Computed values

r²SCAN+U run on orthorhombic Cs3CrF7 (cesium chromium fluoride) in Pbam, #55 finished: other spins edge below the valence band top = 0.00 eV, other spins edge above the conduction band bottom = 1.47 eV
DFT-HSE06 run on triclinic CuSF in P-1, #2 finished: sizes of the largest moments within atomic spheres (Cu) = 0.68 μB